Computed values

Compound	Space group	Functional	Result
RbSn2VF8	P-1	r²SCAN+U+rVV10 shifted to the HSE06 gap	n (λ = 589 nm, E at 55° to a) 1.66; index of refraction at 28° to the b-axis for a wavelength of 589 nm 1.69; principal index of refraction at λ = 589 nm with vibration direction 34° from c 1.73
ScRh4B4	P4_2/nmc	r2SCAN meta-GGA	perceptual lightness L* 77; a* (CIELAB colour) 0.00; b* coordinate in CIELAB colour space -2; C*_ab 2
CsCl-type ErAu	-	r2SCAN meta-GGA	real relative permittivity (n² − k²) at 633 nm -5.6; imaginary relative permittivity (2nk) at 633 nm 5.3
Gd2Rh2Cd	Immm	r2SCAN meta-GGA	occupation n_4d per Cd atom 9.9; occupied Cd 4d band center relative to the Fermi level -9.08 eV
BaB2H6	R3m	r²SCAN+rVV10 shifted to the HSE06 gap	ordinary refractive index at 589 nm 1.84; index of refraction for c-polarized light (589 nm) 1.78
Rb2PaW3O12	R-3m	r2SCAN meta-GGA	reflectance at 450 nm 17 %; reflectance at 550 nm 13 %; reflectance at 633 nm 12 %; reflectance at 650 nm 11 %
KLaSiS4	P2_1	r²SCAN+rVV10	volume 25 A^3/atom
LaPdAuSn	P-6m2	r2SCAN meta-GGA	occupation n_5d per La atom 2.1; occupied La 5d band center relative to the Fermi level -2.75 eV; occupation n_4f per La atom 0.2; occupied La 4f band center relative to the Fermi level -2.35 eV; occupation n_4d per Pd atom 9.3; occupied Pd 4d band center relative to the Fermi level -3.15 eV
MgFeAlO4	P4_122	r²SCAN+U	Fe–O nearest-neighbor distance 1.89 Å; Al–O nearest-neighbor distance 1.90 Å; Mg–O nearest-neighbor distance 2.04 Å
MgFe2AsO4	C2/c	r²SCAN+U	Fe 3d PDOS at E_F (states/eV/Fe atom) 0.005; As 4s PDOS at E_F (states/eV/As atom) 0.014; As 4p PDOS at E_F (states/eV/As atom) 0.076; O 2p PDOS at E_F (states/eV/O atom) 0.009
Ni5Pd5Pt2	C2/m	r2SCAN meta-GGA	nearest-neighbour spacing d(Ni–Ni) 2.58 Å; Ni–Pd nearest-neighbor distance 2.60 Å; Ni–Pt nearest-neighbor distance 2.60 Å
AgRhF6	P2_1/c	r2SCAN meta-GGA	magnetic moment on the silver atom 0.46 Bohr magnetons; magnetic moment on the rhodium atom 0.70 Bohr magnetons